DFT results

formula; symmetry; case; functional; remark; result
HfTiN₂; Pmmn; (010)-oriented surface, slab thickness = 8.7 Å; r2SCAN; -; theoretical band gap 0.0 eV
Ni₂CuAl₃; P2₁/m; neutral Cu antisite on the Ni site (site 1 of 2), supercell of 24 atoms; PBEsol; -; DOS within ~0.4 eV of E_F 0.278 states/eV per atom
CrPd2Au; P4/mmm; Li substituting for Au, 1 in 8; r2SCAN; -; substitutional energy -0.2 eV
SrPd; P21/m; -; HSE06; -; theoretical band gap 0.0 eV
Sc₂Te₃; Fddd; (100)-oriented surface, slab thickness = 4.1 Å; r2SCAN; -; valence band maximum below the vacuum level 5.3 eV
Sc₃Hf₂ZrN₆; C2/m; (010)-oriented surface, slab thickness = 4.8 Å; HSEsol; -; DOS within ~0.2 eV of E_F 0.366 states/eV per atom
CdAlSbTe; R3m; Ag replacing Cd, 1 in every 7 substituted; LDA; doubtful: it includes the strain energy of another functional's geometry; substitutional energy 1.0 eV
WMo₂Co₂; I4mm; -; PET-OMat-S (machine-learned potential); -; minimum optical phonon frequency ω_min at the Γ point (imaginary modes negative) 106.1 cm^-1
Sc₅Ru₄Pt; P4/mmm; (101)-oriented surface, slab thickness = 9.4 Å; PBEsol; -; theoretical band gap 0.0 eV
MgCdSTe; P3m1; neutral O interstitial, supercell of 36 atoms; HSE06; -; "theoretical largest eigenvalue gap in the neighborhood of the Fermi level 1.608 eV; theoretical electronic gap between occupied and empty levels 1.608 eV"
Ta2NbSi2; P4/mbm; -; TPSS; -; DOS within ~0.4 eV of E_F 0.557 states/eV per atom
Ti₆TaMoCu₄; I4/mmm; -; HSE06; -; formation energy per atom 0.0 eV atom⁻¹
Ta₂AgF₁₂; P1̄; O replacing F (site 4 of 6), 1 in every 24 substituted; vdW-DF2; doubtful: it includes the strain energy of another functional's geometry; substitutional energy 2.9 eV
fischesserite (Ag₃AuSe₂); -; Hg replacing Au, 1 in every 4 substituted; PET-OMAD-S+D3(BJ) (machine-learned potential); -; substitutional energy 0.2 eV
HfTi₃As₂P₂; P3m1; C replacing P (next to 6 Ti), 1 in every 8 substituted; HSE06; -; substitutional energy 1.4 eV
A-site-ordered perovskite YMn₃Al₄O₁₂; -; Zn replacing Mn, 1 in every 6 substituted; PBEsol; not the ground state; maximum local spin moment 3.585 Bohr magnetons
PdAu₃Cu₃Sn₅; Cm; neutral vacancy on the Sn sublattice (site 1 of 5), supercell of 36 atoms; HSE06; doubtful: a label or description may not fit the structure that was computed; DOS within ~0.4 eV of E_F 0.347 states/eV per atom
InGa₅Al₂P₂As₆; Fmm2; -; PET-OMat-S (machine-learned potential); -; bulk modulus K 63 GPa
GaAlS₂Se; Cm; (010)-oriented surface, slab thickness = 11.2 Å; PBEsol+D3(BJ); doubtful: it includes the strain energy of another functional's geometry; surface energy σ 0.6 J m-2
Ag₄Zn₅; I4/mmm; Au replacing Zn (next to 4 Ag and 8 Zn), 1 in every 15 substituted; HSE06; -; substitutional energy -0.3 eV
Na₂PdS₂; Cmc2₁; Se replacing S (5-fold site), 1 in every 20 substituted; PBEsol; -; substitutional energy 0.2 eV
TlCuMnSe2; I-4m2; In substituting for Mn, 1 in 5; r2SCAN+rVV10; not the ground state; "total spin magnetic moment of the cell 19.04 Bohr magnetons; maximum local spin moment 4.257 Bohr magnetons"
MgYAg6; C2/m; -; PET-MAD-S 1.6 (machine-learned potential); -; formation energy per atom -0.2 eV atom⁻¹
MgPt2Si2; C2/m; neutral Pt vacancy, 30-atom cell, from the pure elements; PBEsol; -; energy of formation 2.5 eV